Computed values

formula; symmetry; system; method; remark; result
HfTiS2Se2; -; atomically thin sheet, uniaxially strained by +1.6% along a shortest lattice vector; r²SCAN; -; CBM depth below vacuum 5.43 eV
Zr2Ag; I4/mmm; -; GGA-PBE; -; lowest ω_opt(Γ) (< 0 if imaginary) 113.3 1/cm
ordered In0.2Ga0.8Sb; R3m; under biaxial strain of -1% in the (0001) plane; GGA-PBEsol; -; "E_strain 2.104 meV atom⁻¹; average in-plane normal stress (+ tensile, − compressive) -1.097 GPa"
BaSnO2; P4mm; -; rev-vdW-DF2; -; K0 60 GPa
Tl3ClBr2; P-6m2; -; MACE-MPA-0 (machine-learned potential); -; formation energy per atom -1.03 eV per atom
ReMoO6; P4mm; +2% uniaxial strain along [100]; GGA-PBEsol; -; "lattice constant c 3.792 Å; ρ 5.782 g/cc; avg. NN distance rNN 1.849 Å; shortest O–neighbor distance in the first coordination shell 1.805 Å; distance from oxygen to the furthest atom in its first coordination sphere 1.988 Å; average strain perpendicular to the loading direction -0.712 %"
WMoN2Br2; P-6m2; -; PBE+D3(BJ); -; D(E) averaged from about 0.2 eV below to about 0.2 eV above EF 0.708 states/eV per atom
PbSiCSn; P3m1; -; optB88-vdW; doubtful: it includes the strain energy of another functional's geometry; formation energy per atom 0.46 eV per atom
AgCuIn4; I422; -; MACE-MPA-0 (machine-learned potential); -; lowest ω_opt(Γ) (< 0 if imaginary) 50.49 1/cm
SnPtS2Se2; Pm; -; GGA-PBE; doubtful: it includes the strain energy of another functional's geometry; formation energy per atom -0.35 eV per atom
HfPdAl; F-43m; -; PET-OMat-S (machine-learned potential); -; "longitudinal wave speed cL in a polycrystal 3.728 km/s; polycrystalline shear wave velocity 1.070 km/s; Debye temperature (elastic) 134.2 K"
MgInAlO4; R3m; -; r²SCAN; -; volume per atom 11.1 Å3/atom